Simulation summary

In2AlN2As (Imm2), (100) surface, 7.3 Å film by HSE06 => computed minimum vertical band gap 1.700 eV
CsRbZn2P2(11-20) (P-3m1), d_slab = 8.1 Å by HISS => computed minimum vertical band gap 2.200 eV
InGa2Al2N5 (I4mm) by HSE06 => computed minimum vertical band gap 3.172 eV
ZnTe(100) (P42/mnm), d_slab = 18.5 Å by LDA => computed minimum vertical band gap 1.353 eV [experiment: bulk ZnTe (sphalerite, F-43m): band gap = 2.25 eV (at Γ)]